{"compound": "Si(100)-(2×1), with one NH2 and one H on each dimer, and every NH2 on the same side of the row", "system": "band of the Mo-N stretch of NH bonded to Mo and Si (mixed with the Si-N stretch of NH bonded to Mo and Si; one mode per cell) at the reacting site after the step N-H* + MoO2Cl2 → N-MoO2Cl* + HCl, 1.2 nm² cell", "method": "GGA-PBEsol", "remark": "the product may have lower forms", "harmonic wavenumber [cm-1]": 847}
{"compound": "α-cristobalite SiO2(101) with 4.9 single silanols per nm²", "system": "loss peak (mostly the antisymmetric Si-H stretch of SiH2 bonded to I and O) in the infrared difference spectrum (after less before, reacting groups only, field normal to the surface, 20 cm-1 line width) of the step O-SiH2I* + H2O → O-SiH2(OH)* + HI (earlier: SiH2I2 binds at O-H and loses I as HI), 1.6 nm² cell", "method": "r2SCAN+rVV10", "remark": "such values missed their lab check in r2SCAN+rVV10; the product may have lower forms", "harmonic wavenumber [cm-1]": 2284}
{"compound": "(0001)-oriented β-Si3N4 with 6.0 NH2 and 6.0 NH surface species per nm²", "system": "band of the C-H stretch of CH2 bonded to C and N (the lower in wavenumber of 2 such; 4 modes per cell) at the reacting site after the step N-H* + Hf(NEtMe)4 → N-Hf(NEtMe)3* + HNEtMe, cell area 1.5 nm²", "method": "r2SCAN+rVV10", "remark": "such values missed their lab check in r2SCAN+rVV10; the product may have lower forms", "harmonic wavenumber (intensity-weighted mean) [cm-1]": 2885, "anharmonic wavenumber (Morse estimate) [cm-1]": 2748, "harmonic wavenumber with D in place of H [cm-1]": 2110}
{"compound": "OH-covered monoclinic HfO2(-111) (2.3 terminal OH nm⁻², 2.3 bridging OH nm⁻²)", "system": "band of the bend of CH bonded to two C (mixed with the C-C stretch of CH bonded to two C; skeletal bend at C bonded to two C and N; the 2nd highest in wavenumber of 9 such; one mode per cell) at the reacting site after the step OH* + aniline → NHPh* + H2O, cell area 1.3 nm²", "method": "GGA-PBEsol", "remark": "such values missed their lab check in r2SCAN+rVV10; the product may have lower forms", "harmonic wavenumber [cm-1]": 1435}